## HNEtMe adsorbed on hydroxylated monoclinic ZrO2(-111), with 4.5 bridging OH per nm², coverage 0.75 per nm², intact
r2SCAN+rVV10 results
shortest bond from adsorbate N to surface Zr: 2.45 Å
largest change in d(C–N) from the free to the adsorbed molecule: 0.023 Å
largest change in d(C–H) from the free to the adsorbed molecule: -0.013 Å